Computed values

According to r2SCAN, CaAu2GeS2Se2 (No. 5) has a volume of 26 Å³ per atom.
At the HSE06 level, C15 NbCr2 (Fd-3m) (+1.6% uniaxial strain along [001]) shows a minimum optical phonon frequency ω_min at the Γ point (imaginary modes negative) of 194.2 cm-1.
According to r2SCAN, Lu4Pt4AlGa (No. 12) has a density of 13.29 g/cc, an average nearest-neighbor distance of 2.689 angstrom, a cell parameter a of 7.021 angstrom, a unit-cell edge length b of 8.277 angstrom, a c-axis lattice parameter of 7.023 angstrom and a β angle of the conventional unit cell of 105.1 °.
At the PBEsol level, PdCu3 (No. 194) shows a room-temperature resistivity of 3 uOhm cm.
At the DSH level, Ga2SeSTe (No. 9) shows a calculated energy band gap of 3.2 eV.
According to r2SCAN, Sr2TaO4 (I4/mmm) (at 2 GPa) (remark: without LO-TO splitting) has a top zone-centre optical mode of 664 cm-1.
At the PET-MAD-S 1.6 (machine-learned potential) level, Sc6AsPS4 (No. 12) shows a volume of 18 Å³ per atom.
At the optB86b-vdW level, NbSnS4 (C2/m) shows a mean density of states in a window of roughly ±0.4 eV centred on EF of 0.360 states/eV per atom.
According to MACE-MPA-0 (machine-learned potential), Ta6O (No. 12) has a volume of 17 Å³ per atom.
According to rVV10, BiSbTe3 (P2/m) (at 0.5 GPa) has a minimum optical phonon frequency ω_min at the Γ point (imaginary modes negative) of 35.07 cm-1.
At the rVV10 level, GeClBr (No. 62) (in the GeClI lattice) (remark: without LO-TO splitting) shows a top zone-centre optical mode of 274 cm-1.
At the BEEF-vdW level, cubic perovskite CsMgCl3 (No. 221) (remark: doubtful) shows a hole effective mass (harmonic mean over directions) of 1.501 m0.